Simulation summary

compound	symmetry	method	result
Ta8Ru	I4/mmm	DFT (PBEsol)	N(E) within ~0.4 eV of EF 0.966 states/eV per atom
FeIr₆Pt	P4/mmm	r2SCAN meta-GGA	N(E) within ~0.4 eV of EF 1.025 states/eV per atom; spin polarization P close to the Fermi level 14.99 %; highest spin magnetic moment among all atomic sites 3.224 μB